Computed values

compound & symmetry & system & functional & remark & Voronoi spin population of the atom [electrons] \\
\hline
elemental silicon-I & - & Nb on a lattice site (NbSi), charge -1, spin 1, about Td symmetry, nucleus: Si with 4 Si at 2.34 to 2.36 Å, 3.89 Å from the atom with the most spin, mean of 12 alike & PBEsol on HSE06 geometries & - & 0.017 \\
4H-carborundum & P63mc & defect pair of Al incorporated on the Si sublattice and a C interstitial (Al_{Si}–C_{i}), 4H polytype, charge 0, spin 1/2, on the quasi-cubic site of Si, about Cs symmetry, nucleus: Si with 5 C at 1.84 to 1.98 Å, 1.98 Å from the atom with the most spin & r²SCAN on HSE06 geometries & - & 0.043 \\
beta-Si3N4 & P63/m & C on N's site next to interstitial O, charge 0, spin 1/2, on the N site with 3 Si at a mean 1.74 Å, about Cs symmetry, nucleus: Si with 3 N at 1.72 to 1.73 Å and 1 C at 1.89 Å, 2.54 Å from the atom with the most spin, mean of 2 alike & PBEsol on HSE06 geometries & - & 0.051 \\
quartz (silicon(IV) oxide) & P3221 & B incorporated on the Si sublattice (BSi), charge +1, spin 1, about C2 symmetry, nucleus: Si with 4 O at 1.60 to 1.63 Å, 3.87 Å from the atom with the most spin, mean of 2 alike & r²SCAN on HSE06 geometries & a lower, rearranged state exists; HSE06, which gave the structure, may spread the hole too far & -0.001 \\
monoclinic hafnium(IV) oxide & - & Ti in an interstitial position (Ti_{i}), charge +3, spin 1/2, about C1 symmetry, nucleus: Hf with 7 O at 2.02 to 2.27 Å and 1 Ti at 2.69 Å, 2.69 Å from the atom with the most spin & DD-PBE0 on HSE06 geometries & - & 0.036 \\